DFT results

| Compound | Space group | System | Method | Result |
|---|---|---|---|---|
| monoclinic HfSbSe4 | C2/m | two-dimensional (2D) nanosheet, 4-layer stack | r²SCAN | density of states within about 0.2 eV of the Fermi level 0.317 states/eV per atom |
| monoclinic O3PbSn | C2/m | (110) slab, 12.7 Å thick | WC | ionization potential 5.29 eV |